DFT results

chalcopyrite zinc silicon arsenide (space group I-42d), ε_biax = -3% in the (100) plane by DFT-PBEsol => atomic volume 20.6 Å³ per atom
InBaCsP2 (space group P-4m2), in the RbBaInP2 lattice by DFT-PBEsol => mean nearest-neighbour (NN) spacing 3.035 Å, average distance from the Cs site to its 6 nearest neighbors 3.581 Å